DFT results

ordered WS0.75SeTe0.25 (No. 156), at 2 GPa by GFN1-xTB (tight binding) => volume per atom 18 Å^3/atom